Calculated properties

Within r2SCAN meta-GGA, Mg3Ga2 (R-3c) is found to have a CIELAB lightness L* of 92, a CIE a* of -3, a CIELAB b* of 0.00 and a chroma in the CIE L*a*b* colour space of 3. Within r2SCAN meta-GGA, Ni2Ir (Immm) is found to have an average Bader volume of Ni of 10.1 Å3 and an average Bader volume of Ir of 15.8 Å3. Within r2SCAN meta-GGA, Ti<sub>6</sub>RhBi<sub>2</sub> (#189) is found to have a computed band gap in the presence of spin-orbit coupling of 0.00 eV. Within r2SCAN meta-GGA, Ti3NbMn4 (Pmmm) is found to have a net magnetic moment μ of 0.30 μB per atom. Within r2SCAN meta-GGA, CaIrTeO6 (P-31c) is found to have a ratio of bulk to shear moduli (K/G) of 2.05, a speed of longitudinal sound waves of 5.39 km s⁻¹, a shear sound velocity of 2.93 km s⁻¹, an average speed of sound of 3.26 km s⁻¹, a characteristic Debye temperature Θ of 412 K and a minimum lattice thermal conductivity of 1.1 W m-1 K-1. Within HSE06 hybrid DFT, Rb<sub>3</sub>TbSb<sub>2</sub>Te<sub>6</sub> (#12) (remark: 4f levels left out) is found to have a computed E<sub>gap</sub> of 1.88 eV. Within r2SCAN meta-GGA, dysprosium tantalate (#15) is found to have an average Bader volume of Dy of 12.7 Å3, an average Bader volume of Ta of 9.5 Å3 and an average Bader volume of O of 12.8 Å3. Within r²SCAN+rVV10, Li2S2O6·2H2O (Pnma) is found to have a closest H–O contact distance of 0.97 Å, a closest S–O contact distance of 1.45 Å and a closest Li–O contact distance of 2.04 Å.